Task: estimate the DFT (r2SCAN) result for AlCu₈Pt₁₆Lu₇ [P4/mmm].
Answer: magnetic moment per atom 0.00 Bohr magnetons per atom

Task: estimate the r2SCAN, against HSE06's band edges result for interstitial H in Cu3N [Pm-3m].
Answer: defect formation energy of interstitial hydrogen in the +1 charge state for EF at the top of the valence band 1.79 eV

Q: What does DFT (r2SCAN) give for Ce₂AsO₂ [P6₃/mmc]?
A: The cell volume per atom is 19.1 Å^3/atom.

Q: What does DFT (r2SCAN) give for Al₂Nb₃Hf₂Si₂ [Pnma]?
A: The magnetic moment per atom is 0.00 Bohr magnetons per atom.

Task: estimate the DFT (r2SCAN) result for AlPt₅ [P-62m].
Answer: shear elastic modulus 54 GPa and modulus of elasticity in tension 151 GPa

Task: estimate the r2SCAN+rVV10 result for SnNbNi₂ [Fm-3m].
Answer: shear elastic modulus 51 GPa and modulus of elasticity in tension 140 GPa

Q: What does DFT (r2SCAN) give for Mo₇Al₅N₁₄ [Cm]?
A: The mass per unit volume is 6.58 g/cc, the energy relative to competing phases is 58 meV atom⁻¹, the atomisation energy per atom is 5.72 eV per atom and the total DOS at the Fermi energy is 0.07 per eV per atom.

Task: estimate the r2SCAN+rVV10 result for LiZnGeVN₄ [I-4].
Answer: mass per unit volume 4.74 g/cc, energy relative to competing phases 57 meV atom⁻¹ and atomisation energy per atom 4.61 eV per atom

Task: estimate the DFT (r2SCAN) result for GaInPtYb [Cmc2₁].
Answer: formation energy per atom -0.86 eV per atom

Task: estimate the DFT-PBEsol result for Ta₃TiLa₂N₈ [Cm].
Answer: shear elastic modulus 140 GPa and modulus of elasticity in tension 350 GPa

Q: What does DFT (r2SCAN) give for Ta2Co2GeSi [P21/m]?
A: The cell volume per atom is 13.4 Å^3/atom.

Task: estimate the r2SCAN+rVV10 result for KS₉ [P2₁].
Answer: cell volume per atom 27.8 Å^3/atom